With r2SCAN+rVV10, we obtain for stannite Ag2ZnSnTe4 a calculated density of 5.97 g cm⁻³, an E_hull (compound itself excluded from the hull) of 35 meV per atom and a crystal binding energy relative to isolated atoms of 2.88 eV atom⁻¹. With r2SCAN, we obtain for CaNiSb2 in P4/nmm a calculated density of 6.07 g cm⁻³, an E_hull (compound itself excluded from the hull) of 67 meV per atom, a crystal binding energy relative to isolated atoms of 3.57 eV atom⁻¹ and a Fermi-level density of states of 0.54 per eV per atom. Calculations on NiAl15W8O48 in P312 with HSE06 yield a calculated density of 6.72 g cm⁻³. With r2SCAN, we obtain for cubic Laves phase ScCo2 a calculated density of 6.62 g cm⁻³, an E_hull (compound itself excluded from the hull) of -49 meV per atom, a crystal binding energy relative to isolated atoms of 4.75 eV atom⁻¹ and a Fermi-level density of states of 0.98 per eV per atom. With HSE06, we obtain for LuY15Ag16Se32 in P1 a calculated density of 5.97 g cm⁻³ and an E_hull (compound itself excluded from the hull) of 6 meV per atom. Calculations on Ta4GaB in P4/nbm with r2SCAN yield a calculated density of 14.67 g cm⁻³, an E_hull (compound itself excluded from the hull) of 109 meV per atom, a crystal binding energy relative to isolated atoms of 7.19 eV atom⁻¹ and a Fermi-level density of states of 0.44 per eV per atom. With HSEsol, we obtain for BaCuSe2 in P4/nmm a calculated density of 6.05 g cm⁻³ and an E_hull (compound itself excluded from the hull) of 34 meV per atom. Calculations on AgZn7In16O32 in P-43m with r2SCANh yield a calculated density of 6.79 g cm⁻³ and an E_hull (compound itself excluded from the hull) of 55 meV per atom.